Calculated properties

## acid hydrolysis of the Si–O bond in the SiGe cluster model SiH(GeH3)2-OH by aqueous H3O⁺, explicit solvation by 3 further H2O, 1 mol dm⁻³ etchant, by an associative mechanism
ωB97M-V/SMD//B3LYP-D4 results
remark: this method missed its lab check; a structure keeps a stray imaginary mode; probably too high, as the hydronium must stay beside the bond
electronic energy change from the isolated reactants to the product complex: -37.1 kJ mol⁻¹

## the aqueous cleavage of the W-O bond of WO2(OH)-OWO2OH (a cluster model of WO3) by OH⁻, 4 further explicit waters, etchant at 1 mol/L, hydrolysis
ωB97M-V/SMD//B3LYP-D4 results
remark: this method missed its lab check; includes the metal's uptake of water; the metal may hold too few waters; forms with a further bridge, which can be much lower, were left out
electronic energy change from the isolated reactants to the product complex: -188.3 kJ mol⁻¹

## the aqueous cleavage of the Ge-Ge bond of Ge(GeH3)(OH)2-GeH3 (a cluster model of germanium) by OH⁻, no further explicit waters, etchant at 1 mol/L, associative path
ωB97M-V/SMD//B3LYP-D4 results
remark: this method missed its lab check; with so few waters the separated reactants lie too high, so the etchant seems too reactive
electronic energy change from the isolated reactants to the product complex: -58.8 kJ mol⁻¹

## Sn–O bond cleavage in the tin silicate cluster model SnF3–OSi(OH)3 by HF with H3O⁺ in aqueous solution, extra explicit H2O: 3, etchant: 1 mol/L, preassociated, pathway: metal binds incoming ligand first
ωB97M-V/SMD//B3LYP-D4 results
remark: this method missed its lab check; includes the metal's uptake of water; the metal may hold too few waters; forms with a further bridge, which can be much lower, were left out
electronic energy change from the isolated reactants to the product complex: -192.7 kJ mol⁻¹

## aqueous-phase reaction Si(OH)3-Si(SiH3)(GeH3)2 + H2O (Si–Si cleavage, SiGe cluster model), model with 3 extra explicit waters, reacting associatively in pure water
ωB97M-V/SMD//B3LYP-D4 results
remark: this method missed its lab check
electronic energy change from the isolated reactants to the product complex: -134.2 kJ mol⁻¹

## the aqueous cleavage of the Hf-N bond of HfF3-NHHf(OH)3 (a cluster model of the oxidised surface of a nitride of Hf) by H2O2 (keeping its O-O bond), 3 further explicit waters, etchant at 1 mol/L, a path on which the metal first binds the new group
ωB97M-V/SMD//B3LYP-D4 results
remark: this method missed its lab check; includes the metal's uptake of water; the metal may hold too few waters; forms with a further bridge, which can be much lower, were left out
electronic energy change from the isolated reactants to the product complex: -330.4 kJ mol⁻¹

## Si–O bond cleavage in SiH(OSiH3)2–OSiH3 (HSQ cluster model) by HF2⁻ in aqueous solution, explicit solvation by 3 further H2O, 1 mol dm⁻³ etchant, by an associative mechanism
ωB97M-V/SMD//B3LYP-D4 results
remark: this method missed its lab check
electronic energy change from the isolated reactants to the product complex: -69.3 kJ mol⁻¹

## the aqueous cleavage of the Si-O bond of SiF3-OAl(OH)3⁻ (a cluster model of a silicate of Al) by water, 3 further explicit waters, in pure water, associative path
ωB97M-V/SMD//B3LYP-D4 results
remark: this method missed its lab check; includes the metal's uptake of water; the metal may hold too few waters; forms with a further bridge, which can be much lower, were left out
electronic energy change from the isolated reactants to the product complex: -50.2 kJ mol⁻¹